First-principles data

When an O atom (bonded to 3 In and 1 Zn; 2.97 Å from the defect) at an O vacancy (charge +2; the missing O was bonded to 3 In and 2 Zn; nearest metals Zn at 2.2 Å, In at 2.4 Å, In at 2.4 Å, Zn at 2.4 Å and In at 2.6 Å) in a-In-Zn-O (cation ratio In:Zn = 1:2) is calculated with HSE06 on r2SCAN geometries (remark: such values missed their lab check; a learned potential made the glass), the ¹⁷O quadrupolar coupling constant C_Q is 1.45 MHz.
We ran rev-vdW-DF2 on the dissociation of adsorbed CH<sub>2</sub>CH into adsorbed CH<sub>2</sub> and CH on the Si-terminated CoSi<sub>2</sub>(111) surface (remark: this method missed its lab check) and found that its barrier height from the adsorbed reactant to the transition state is 1.66 eV.
When Hf<sub>0.5</sub>Zr<sub>0.5</sub>O<sub>2</sub>:Al,Ga (P21/c monoclinic), Al on 6.25% and Ga on 6.25% of cation sites, compensating vacancies on 3.12% of O sites (fully relaxed, single Hf<sub>14</sub>Zr<sub>14</sub>Al<sub>2</sub>Ga<sub>2</sub>O<sub>62</sub> SQS) is calculated with r2SCAN+rVV10, the mean static dielectric constant at fixed strain is 17.8, the lowest principal static κ at fixed strain is 15.5, the second-largest principal static permittivity at constant strain is 18.1 and the highest principal static k value at fixed strain is 19.6.
We ran optB88-vdW//rev-vdW-DF2 on the reaction CH2OH* → CHOH* + H* on Si-terminated Mo5Si3(110) (remark: not checked against measurements) and found that its reaction energy at infinite separation of the adsorbed species is 0.05 eV.
When the gas-phase dissociative electron attachment e⁻ + VMe → V + CH3⁻ is calculated with PBE0-D3(BJ)//ωB97X-D3(BJ) (remark: not checked against measurements; a ground state's spin is unsure), the thermodynamic threshold energy at 0 K is 2.71 eV.
When RuCp2 adsorbed on bare monoclinic HfO2(001) (molecular adsorbate, areal density 0.95 nm⁻²) is calculated with RPA@PBEsol//r2SCAN+rVV10 (remark: not checked against measurements; the surface is metastable, as it has a lower form; a bond of the surface opens), the E<sub>slab</sub>+ads − E<sub>slab</sub> − E<sub>ads</sub>,free is -1.15 eV.
When a Si atom (bonded to 1 H at 1.52 Å, 1 O at 1.72 Å and 3 Si at 2.36 to 2.43 Å; bonded to the added H; 0.5 Å into the Si from the interface) at interstitial H (charge -1; 0.1 Å into the Si from the interface) in a stack of SiO2 on Si(110) is calculated with HSE06 (remark: one small model of the interface), the q<sub>IAO</sub>(Si) in the ground state is 0.48 e.
We ran ωB97M-V//ωB97X-D3(BJ) on the process GaF(OH)<sub>2</sub>(g) + e⁻ → Ga(OH)<sub>2</sub>(g) + F⁺(g) + 2e⁻ (remark: not checked against measurements) and found that its thermodynamic threshold energy at 0 K is 22.73 eV.
We ran r2SCAN on r2SCAN+rVV10 geometries on a surface Ir atom (bonded to 9 Ir, and to Cl of the adsorbate; level with the adsorbate-free surface's top heavy atom; one of 3 alike) beside reacted SiCl2 (split into ClSi (on Ir) and Cl (on Ir)) on uncovered (111) face of iridium (adsorbate coverage of 0.98 per nm²) (remark: other products may be lower) and found that its ground-state Bader charge of Ir is 0.05 e, its Q<sub>Bader</sub> of Ir (final state, incl. core-hole charge) is -0.11 e and its CLS_max − CLS_min for Ir 4f7/2 over like atoms (initial state) is 0.07 eV.
We ran PBEsol (partly with r2SCAN force constants) + T-matrix and Boltzmann transport on zirconium on a lattice site (Zr<sub>C</sub>) in C in Fd-3m (neutral, defect concentration 1 × 10²⁰ cm⁻³) (remark: the same calculation in r2SCAN missed its lab check; from a small supercell, whose images affect the defect strongly) and found that its lattice thermal conductivity κ<sub>L</sub> at 200 K is 677 W m⁻¹ K⁻¹, its lattice thermal conductivity κ<sub>L</sub> at 400 K is 384 W m⁻¹ K⁻¹ and its lattice thermal conductivity κ<sub>L</sub> at 600 K is 345 W m⁻¹ K⁻¹.
We ran r2SCAN+rVV10 on tetragonal (P42/nmc) HfO2 with La on 6.25% of the cation sites and compensating vacancies on 1.56% of the O sites, with the dopants filling adjacent cation planes in turn, normal to the polar phase's c axis (stress-free, Hf30La2O63 cell) (remark: this method missed its lab check; the tetragonal cell is distorted, and is tetragonal only on average) and found that its ΔE vs. Pca2_1 is 7.1 meV per formula unit.
We ran HSE06 on r2SCAN geometries on an In atom (bonded to 6 O; 2.49 Å from the defect) at interstitial H (charge -1; as a hydroxyl; nearest metals Zn at 2.3 Å, Zn at 2.4 Å, Zn at 2.5 Å, In at 2.5 Å and Zn at 2.7 Å) in a-InGaZnO (In:Ga:Zn = 2:1:3) (remark: such values missed their lab check, which had only other elements; a learned potential made the glass; it may ionize in a larger cell; metals trap two of the electrons, and in HSE06 such forms are almost never as stable as charge +1; includes a lasting rearrangement of the glass) and found that its QCC C_Q for In-115 is -163 MHz.
We ran ωB97M-V//ωB97X-D3(BJ) on the gas-phase dissociative electron attachment e⁻ + GaCl(OEt) → Ga(OEt) + Cl⁻ (remark: not checked against measurements) and found that its thermodynamic threshold energy at 0 K is -1.48 eV.
We ran transition-state theory on rev-vdW-DF2//r2SCAN+rVV10 on the reaction [S]* + MoO2Cl2 → Cl* + [S]MoO2Cl* at a full inhibitor layer of butanethiol (bound by BuSH → C4H9* + S* + ½ H2; 2.7 per nm²) on bare W(110) (1.48 nm² cell, gas at 10 Pa) (remark: not checked against measurements; from a constrained structure, not a true saddle; the adsorbed precursor is ionized, so this holds only at about one per cell; the top may be a constrained point on the way into the layer; with estimated vibrations) and found that its log10(k/s⁻¹) from the adsorbed state at 400 °C is 9.3.
We ran LDA on r2SCAN+rVV10 geometries on N-for-O substitution at the (100)-plane 180° ferroelectric domain wall in o-phase (Pca2_1) Hf<sub>0.5</sub>Zr<sub>0.5</sub>O<sub>2</sub> (cation layers stacked alternately along c, same tetragonal pattern and aligned polar layers across the wall, defect (q = -1) at nonpolar parent site (0.25, 0.75, 0.25), O site of coordination number 3, one defect for every 51 Å² of wall) (remark: not checked against measurements; the fixed cell favours places midway through a step; uncorrected for its images' field, which can attract the wall) and found that its defect–domain-wall binding energy (positive = attractive) is -0.034 eV.
We ran ωB97M-V//ωB97X-D3(BJ) on the gas-phase dissociation C2HF5⁻ (much stretched) → CF3CHF + F⁻ (parent molecule: pentafluoroethane) (remark: not checked against measurements; the ion is at best metastable) and found that its ΔE of dissociation at 0 K is 0.88 eV.
When the intermediate in the aqueous cleavage of the Si-O bond of Si(OH)3-OSO2OH (a cluster model of SiO2 in sulfuric acid) by water (3 further explicit waters, in pure water, associative path; at this point: adduct) is calculated with B3LYP-D4/C-PCM, the Si-O bond distance (bond to the leaving group) is 1.752 Å.
When NiAl (CsCl prototype), Σ3 (112)[1-10] symmetric tilt grain boundary, Cu on Al site (one segregated atom for every 0.80 nm² of boundary) is calculated with r2SCAN (remark: not checked against measurements), the E<sub>seg</sub> at the most stable segregation site, relative to a substitutional site in bulk NiAl (negative if bound) is -0.35 eV.
We ran HSE06-D3(BJ)//r2SCAN+rVV10 on AlN(0001), with NH2 on three in four of the top Al atoms and NH3 on the rest (1.00 nm² cell) (remark: one edge is a state of the slab's back; the polar slab has an unscreened field) and found that its slab highest occupied molecular orbital (HOMO) energy, E − E<sub>vac</sub> is -5.87 eV and its energy of the slab's lowest empty electronic level with the vacuum level at zero is -2.41 eV.
When a Ga atom (bonded to 4 O at 1.80 to 1.86 Å) in a-InGaZnO (In:Ga:Zn = 1:1:2) (defect-free, melt-quenched sample 3) is calculated with r2SCAN (remark: such values missed their lab check; a learned potential made the glass), the C_Q(⁷¹Ga) is 11.6 MHz and the electric-field-gradient (EFG) asymmetry η is 0.38.
We ran HSE06 on interstitial F next to interstitial O in 4H-SiC in P63mc (in its lowest form at each charge) (remark: not checked against measurements) and found that its relaxation volume for q = -1, E<sub>F</sub> at the VBM is 16.3 Å³, its relaxation volume (charge state -1, electron reservoir at the CBM) is 15.9 Å³, its linear strain dependence of the formation energy under in-plane biaxial tension on (001), defect charge -1, Fermi level pinned at the valence band edge is -167 meV/%, its dE_f/dε for uniaxial stress ∥ [100] (ε > 0 in tension, q = -1, E<sub>F</sub> = E<sub>VBM</sub>, min. over orientations) is -81 meV/% and its maximum strain derivative of the defect formation energy over orientations, uniaxial tension along [100], charge state -1, Fermi level at the VBM is -35 meV/%.
When the etch step *NbOF + *F → NbOF2(g) (the Nb is an adatom, and takes F from the terrace) on Nb(110) with a terrace F density of 3.3 per nm² (1.23 nm^2 surface supercell) is calculated with transition-state theory on rev-vdW-DF2//r2SCAN+rVV10 (remark: not checked against measurements; a higher saddle may lie on the way; its electronic state is in doubt; the products lie above the transition state), the log10 of the rate coefficient for barrier crossing in s⁻¹ at 25 °C is 3.8, the log10 of the rate coefficient for barrier crossing in s⁻¹ at 250 °C is 7.9 and the log10 of the rate coefficient for barrier crossing in s⁻¹ at 600 °C is 10.0.
We ran r2SCAN on a V_O + NH complex near the a-Al<sub>2</sub>O<sub>3</sub>/a-InGaZnO<sub>4</sub> interface (2.0 Å into the a-Al<sub>2</sub>O<sub>3</sub> from interface 1) (remark: one site in one model; a lower structure may be missing; not checked against measurements) and found that its energy cost of removing the bound NH as a free radical when ε<sub>F</sub> lies at the valence band maximum (VBM) of amorphous InGaZnO<sub>4</sub> is 1.63 eV, its NH binding energy referenced to the isolated radical (Fermi level at the center of the amorphous InGaZnO<sub>4</sub> bandgap, positive if favorable) is 2.86 eV and its E<sub>b</sub>(NH) (free-radical reference, E<sub>F</sub> = E<sub>CBM</sub> of a-InGaZnO<sub>4</sub>, positive if bound) is 4.37 eV.
We ran PBEsol ΔSCF on r2SCAN+rVV10 geometries on a Zr atom (in C4H14N3Zr; bonded to 3 N, and to 2 O of the surface) of the adsorbed product of the step O-Zr(NMe2)3* + NH3 → O-Zr(NH2)(NMe2)2* + HNMe2 (earlier: Zr(NMe2)4 binds at O-H and loses NMe2 as HNMe2) on α-cristobalite SiO<sub>2</sub>(101) surface with 4.9 single silanol groups per nm² (adsorbate coverage of 0.61 per nm²) (remark: its lab check passed, but had no case like this; its calibration, in a metal, may not carry over; the product may have lower forms; less sure for a transition metal in a compound) and found that its Zr 3d5/2 BE (vs. E<sub>vac</sub> of the adsorbate-free surface, one-point calibration to experiment) is 185.93 eV.
When an oxygen–zirconium divacancy (Va<sub>O</sub>–Va<sub>Zr</sub>) in monoclinic ZrO<sub>2</sub> in P2<sub>1</sub>/c (charge -1, spin 1/2, on the O site with 3 Zr at a mean 2.09 Å, about C1 symmetry, nucleus: Zr with 7 O at 2.04 to 2.28 Å, 4.55 Å from the atom with the most spin) is calculated with HSE06 (remark: this charge is never the stable one; the isotropic part is numerically unsure by about 3 MHz; the isotropic part lacks core polarization), the ⁹¹Zr principal hyperfine coupling constant of smallest magnitude is -0.95 MHz, the intermediate-magnitude principal value of the ⁹¹Zr hyperfine tensor is -1.03 MHz and the A(⁹¹Zr) principal value (largest in magnitude) is -1.93 MHz.
We ran r2SCAN + harmonic transition-state theory on V_O defect in the interface region of a-SiO<sub>2</sub> on a-InGaZnO<sub>4</sub> (6.4 Å into the amorphous InGaZnO4 from interface 1, total charge +2, reaction: H in the O vacancy + H on a nearby anion → the vacancy + H2) (remark: one path at one site in one model; the reactants have a lower arrangement; only H's modes are counted, with one too many at the saddle; no tunnelling; not checked against measurements) and found that its H/D KIE for the forward step at 125 °C is 1.9 and its H/D KIE for the forward step at 400 °C is 1.3.
We ran LAK + Landauer transport on the Σ5 (310)[001] symmetric tilt grain boundary in bcc Mo (remark: the same calculation in r2SCAN missed its lab check) and found that its specific resistance is 0.703 fΩ m², its average probability of electron reflection is 45.5 % and its ballistic Landauer conductance per unit area is 0.6467 ×10¹⁵ S/m².
We ran r2SCAN on an O atom (bonded to 1 In, 2 Ga and 1 Zn at 1.84 to 2.34 Å) in a-InGaZnO<sub>4</sub> model prepared by cooling at 3 K/ps (defect-free, melt-quenched sample 7) (remark: such values missed their lab check; a learned potential made the glass) and found that its ¹⁷O quadrupolar coupling constant C_Q is 4.23 MHz and its electric-field-gradient (EFG) asymmetry η is 0.52.
When a free-standing (100) film of 6 cation layers cut from antipolar orthorhombic (Pbca) Hf0.5Zr0.5O2 (indexed on a 10.0 × 5.2 × 5.1 Å cell, Hf and Zr in alternate planes, 1×2 cell, bare) is calculated with one-shot HSE06 on r2SCAN+rVV10 orbitals and geometries (remark: not checked against measurements; the k-mesh can miss a band edge), the EA (bulk band edge, mean of both faces) is 2.89 eV.
When the aqueous oxidation of the Si-H bond of SiH(SiH3)2-H (a cluster model of silicon) by H2O2 with NH3 (3 additional explicit water molecules, 1 M preassociated etchant, stepwise oxidation) is calculated with r2SCAN-D4/SMD//B3LYP-D4 (remark: this method missed its lab check; the change with temperature is unreliable), the log10 of the reaction rate per bond in 1/s from the Eyring equation at 80 °C with the preassociated etchant complex at 1 M is 1.6.
When the 11 O atoms (those within 4 Å of the defect) at an O vacancy (charge 0; the missing O was bonded to 4 In; nearest metals In at 1.9 Å, In at 2.1 Å, In at 2.2 Å, In at 2.4 Å and Zn at 3.5 Å) in a-In-Zn-O (cation ratio In:Zn = 1:1) is calculated with r2SCAN (remark: not checked against measurements; a learned potential made the glass; it may ionize in a larger cell), the average initial-state O 1s BE shift vs. the same atoms in the defect-free cell is 0.07 eV.
When the reaction Sc* + 3 F* + CO(g) → Sc vacancy + ScF3(CO)(g) at a top Sc atom (originally bonded to 5 F) on fivefold site of ScF<sub>3</sub>(100) (1.62 nm^2 surface supercell) is calculated with RPBE//r2SCAN+rVV10 (remark: not checked against measurements; the vacancy's form may be peculiar to r2SCAN+rVV10), the overall ΔE per removed atom is 4.19 eV.